First-principles data

[r2SCAN] K2AgTaSe4 (space group Fddd): density = 4.57 g/cm³, cohesive energy = 3.92 eV/atom
[r2SCAN] Co7Ce3P5 (space group I-4m2): density = 7.62 g/cm³, energy above competing phases = 16 meV/atom, cohesive energy = 5.03 eV/atom, states at Fermi level = 0.28 per eV per atom
[r2SCAN] WFe2Si (space group P3m1): density = 10.83 g/cm³, cohesive energy = 5.57 eV/atom, states at Fermi level = 0.44 per eV per atom
[r2SCAN+rVV10] AuCsClF2 (space group I4/mmm): density = 5.45 g/cm³, energy above competing phases = 63 meV/atom, cohesive energy = 3.23 eV/atom
[r2SCAN+rVV10] trigonal yttrium oxide sulfide: density = 4.93 g/cm³, cohesive energy = 7.06 eV/atom; vs measured: density 4.86 g/cm³ (trigonal, 293 K)
[r2SCAN+U+rVV10] alpha-thorium(IV) silicate: density = 6.70 g/cm³; vs measured: density 6.7 g/cm³ (tetragonal, 298 K)
[r2SCAN] InPd4Mn2Sb (space group P4/mmm): density = 9.78 g/cm³, energy above competing phases = 22 meV/atom, cohesive energy = 3.98 eV/atom, states at Fermi level = 0.38 per eV per atom
[r2SCAN] RbBaFe4As4 (space group P4/mmm): density = 5.58 g/cm³, energy above competing phases = 9 meV/atom, cohesive energy = 3.81 eV/atom, states at Fermi level = 0.59 per eV per atom